DFT results

rev-vdW-DF2 predicts that ZrCp2Cl2 adsorbed on Al-terminated D023-ZrAl3(110) has a ΔZPE of adsorption of 0 eV, a net atoms-in-molecules (AIM) charge of the adsorbate of -0.55 e, a change in work function due to adsorption of one adsorbate per 2.45 nm² of -0.79 eV and a highest unscaled harmonic adsorbate frequency ω<sub>max</sub> of 3157 cm^-1.

harmonic transition-state theory on RPBE//rev-vdW-DF2 predicts that H-precovered Ir(211) (9.1 × 10¹⁴ H cm⁻²): H<sub>2</sub>* → 2 H* (surface cell area 1.09 nm²) (remark: a stray imaginary mode, so a lower structure may lie near; the saddle is mainly another motion than the bond's breaking) has a log10(k<sub>1</sub>/s⁻¹), forward step, T = 200 °C of 8.4, a log10(k<sub>1</sub>/s⁻¹), forward step, T = 300 °C of 8.8, a log10(k<sub>1</sub>/s⁻¹), forward step, T = 400 °C of 9.1, a log10 of the reverse rate coefficient in s⁻¹ per surface site at 300 °C, for unit coverages of the reacting species of 7.4 and a log10 γ (reaction probability per gas-phase collision with the surface, no blocking by the layer, 300 °C) of -2.9.

r2SCAN ΔSCF on r2SCAN+rVV10 geometries predicts that a C atom (in C5H3F6O2; bonded to H, O and 2 C) of reacted hexafluoroacetylacetone (enol) (turned into C5H3F6O2 (with H from the slab, on Si)) on Si(110):H with a single H on every topmost Si atom (θ = 0.80 nm⁻²) (remark: its lab check passed, but had no case like this; other products may be lower) has a BE(C 1s) relative to E<sub>vac</sub> of the surface prior to adsorption (single-line experimental calibration) of 292.03 eV.

r2SCAN on r2SCAN+rVV10 geometries gives the reaction La-O + CH3OH → La-OCH3 + H-O of one molecule with one La-O bond in amorphous phase of LaAlO<sub>3</sub> (attack at the La of one LaO7 unit, on a typical 2.64 Å bond whose leaving O is linked to 2 Al and 1 La at 92° and 113° to it) (remark: barely checked against measurements; a learned potential made the glass; other bonds change too; probably about 0.2 eV too low, to judge by coupled cluster on molecules; the search is unsure in glasses with a metal; the attacked bond doesn't fully break) an E<sub>TS</sub> (vs. free gas + empty glass) of 2.64 eV and an activation barrier ΔE‡ referenced to the molecule's most stable precursor state at the bond of 0.45 eV.

r2SCAN ΔSCF on HSE06 geometries predicts that an O atom (bonded to 1 Sn at 2.07 Å and 3 In at 2.11 to 2.35 Å; bonded to the added Sn; 3.3 Å into the amorphous InGaZnO4 from the interface) at Sn on Ga's site (charge +1; 3.3 Å into the amorphous InGaZnO4 from the interface) in a stack of HfO<sub>2</sub> on InGaZnO<sub>4</sub> (both amorphous) (remark: atoms' shifts narrowly missed their lab check; one small model of the interface; includes a wider rearrangement of the stack) has a ΔE<sub>B</sub>(O 1s) referenced to the average line position inside the a-InGaZnO<sub>4</sub> layer without the defect of 0.38 eV.

r2SCAN+rVV10 predicts that the Ni/o-Hf<sub>0.5</sub>Zr<sub>0.5</sub>O<sub>2</sub>/Ni stack in short circuit ((001)-oriented Pca2_1 film, (111)-oriented metal) (single-domain ordered-alloy film of 8 cation layers, abrupt interfaces, fcc-Ni coherently strained to the film, cubic fluorite as the polarization reference) (remark: not checked against measurements) has a film-center-to-bulk ratio of out-of-plane polarization of 111 %.

r²SCAN predicts that a gallium atom occupying a silicon lattice site in Ti<sub>3</sub>SiC<sub>2</sub> in P6<sub>3</sub>/mmc (remark: not checked against measurements) has a heat of solution of gallium (references: bulk Ga and bulk Si) of -0.03 eV.

r²SCAN gives a Zn atom (bonded to 4 O; 3.92 Å from the defect) at interstitial H (charge -1; as a hydroxyl; nearest metals In at 2.5 Å, In at 2.7 Å, In at 2.8 Å, In at 2.8 Å and In at 3.1 Å) in amorphous In-Zn-O with In:Zn = 1:1 (remark: such values missed their lab check; a learned potential made the glass; it may ionize in a larger cell; metals trap two of the electrons, and in HSE06 such forms are almost never as stable as charge +1) a ⁶⁷Zn quadrupolar coupling constant C_Q of 11.6 MHz and an electric field gradient asymmetry parameter of 0.12.